Simulation summary

amorphous oxide with a metal composition of In:Ga:Zn = 3:2:1, O atom (bonded to 2 Ga and 1 Zn; 3.84 Å from the defect) at interstitial H (charge -1; as a hydroxyl; nearest metals Zn at 2.4 Å, Zn at 2.6 Å, Ga at 2.7 Å, In at 2.7 Å and In at 3.0 Å) by HSE06 on r²SCAN geometries (remark: such values missed their lab check; a learned potential made the glass; metals trap two of the electrons, and in HSE06 such forms are almost never as stable as charge +1; includes a lasting rearrangement of the glass) → ¹⁷O C_Q 6.39 MHz